First-principles data

## (101) face of α-cristobalite (SiO2) bearing 4.9 single silanols (≡Si–OH) per square nanometre, reaction O-SnBr3* + NH3 → O-SnBr2(NH2)* + HBr (co-reactant's ligand exchange; following O-H* + SnBr4 → O-SnBr3* + HBr; the grafted Sn is bonded to one O of the surface), 1.63 nm² cell
r2SCAN+rVV10 results
remark: not checked against measurements
adsorption energy before reaction (negative if bound): -1.29 eV
reaction energy (from the separated reactants to the separated products): 0.71 eV
reaction energy (from the separated reactants to the separated products, at the best site found): 0.63 eV
reaction energy (from the separated reactants to the adsorbed products, before desorption): 0.22 eV
desorption energy of the gaseous product: 0.49 eV